Computed values

At the r2SCAN molecular dynamics level, the recoil ejection of H from the surface of bare buckled-dimer Si(100)-p(2×2) + H (13.5 nm⁻²) (H knocked outward at 0° to the surface normal, no atom higher, 1 H-Si bond to the substrate, 1.18 nm² supercell at 0 K) (remark: not checked against measurements) shows an outward E_kin of H after escape (estimate for 4.337 eV recoil) of 0.16 eV and an outward E_kin of H after escape (estimate for 5.656 eV recoil) of 1.59 eV.